First-principles data

| compound | symmetry | system | method | remark | ballistic conductance per width (Fermi level shifted by -0.2 eV) [G₀/nm] | ballistic conductance per width (Fermi level shifted by -0.1 eV) [G₀/nm] | ballistic conductance per width (Fermi level shifted by +0.1 eV) [G₀/nm] | ballistic conductance per width (Fermi level shifted by +0.2 eV) [G₀/nm] |
|---|---|---|---|---|---|---|---|---|
| MoSi₂ | I4/mmm | unsupported 1.19-nm-thick nanosheet with (101) faces, made, conduction along [010] at 300 K, slab of 12 atomic layers cleaved to leave Si 0.99 Å above the underlying Mo plane on each face, ordered array of 7.4 H adatoms per nm² on the upper face | RPBE on rescaled r2SCAN geometries | not checked against measurements | 6.52 | 5.79 | 4.46 | 4.31 |